formula; symmetry; system; method; remark; surface energy σ [J/m²]; lab value
TiNb; P4/nmm; (0 0 1) surface plane, 12.9 Å film; PET-OMAD-S (machine-learned potential); -; 1.62; -
MgCuP; P63mc; (11-20) surface, 3.9 Å film; DFT (LDA); doubtful: it includes the strain energy of another functional's geometry; 1.27; -
Cu3Au-type MnPt3; -; (3 1 1) surface plane, 4.7 Å film; DFT-HSE06; doubtful: it includes the strain energy of another functional's geometry; 2.14; -
Mn5Ni; P-62m; (10-10) surface plane, 11.1 Å film; DFT-PBEsol; doubtful; 3.29; -
SrO3; Aea2; (1 0 0) surface plane, 11.7 Å film; DFT-PBEsol; -; 0.50; -
CsNa2Bi; P-3m1; (0001) surface plane, 11.4 Å film; DFT-PBEsol; -; 0.05; -
La2Ni2Ga; Cmmm; (1 0 0) surface plane, 3.9 Å film; optB88-vdW; doubtful: it includes the strain energy of another functional's geometry; 1.29; -
BaPdGa; P213; (1 1 0) surface plane, 9.6 Å film; DFT-r2SCAN; -; 0.68; -
Zn6S5Te; C2; (1 0 0) surface plane, 5.8 Å film; DFT (LDA); doubtful: it includes the strain energy of another functional's geometry; 0.64; -
HfPdCu; I4mm; (1 1 0) surface plane, 9.5 Å film; BLYP; doubtful: it includes the strain energy of another functional's geometry; 1.29; -
ZrTiZnGa; I-4m2; (100) surface, 8.3 Å film; PET-MAD-S 1.6 (machine-learned potential); -; 1.76; -
Pb4SnS5; I4/m; (1 1 0) surface plane, 6.6 Å film; WC; doubtful: it includes the strain energy of another functional's geometry; 0.40; -
B19 WIr; -; (1 1 0) surface plane, 8.2 Å film; DFT-PBEsol; -; 3.71; -
MAX-phase Ti2AlN; -; (10-10) surface plane, 7.7 Å film; DFT-PBEsol; -; 2.77; -
Ni6SnTeSe; I4mm; (1 0 0) surface plane, 7.4 Å film; MACE-MPA-0 (machine-learned potential); -; 1.16; -
CaZn2Sn2; I4/mmm; (1 0 0) surface plane, 9.0 Å film; DFT-r2SCAN; -; 0.53; -
MgLaPd; P-62m; (10-10) surface plane, 13.2 Å film; HISS; doubtful: it includes the strain energy of another functional's geometry; 1.03; -
ordered GaP0.5As0.5; P21/m; (0 1 0) surface plane, 5.9 Å film; MS-B86bl; doubtful: it includes the strain energy of another functional's geometry; 0.74; -
Ce2In; P63/mmc; (11-20) surface plane, 10.7 Å film; SevenNet-l3i5 (machine-learned potential); -; 0.28; -
GdCd2; P6/mmm; (11-20) surface plane, 4.9 Å film; SevenNet-0 (machine-learned potential); -; 0.63; -
V4AlC2P; P-6m2; (11-20) surface plane, 7.4 Å film; DFT-HSE06; doubtful: it includes the strain energy of another functional's geometry; 2.95; -
WMo2Co2; I4mm; (1 1 0) surface plane, 4.4 Å film; DFT-HSE06; doubtful: it includes the strain energy of another functional's geometry; 2.96; -
4H-metallic silver; -; (10-11) surface plane, 9.0 Å film; CHGNet 0.3.0 (machine-learned potential); -; 0.54; Ag (Fm-3m): mean surface energy = 1.14 J/m² (crystal-vapour)
Co2Pt4CuAl; Cm; (0 1 0) surface plane, 6.8 Å film; DFT-PBEsol; -; 2.17; -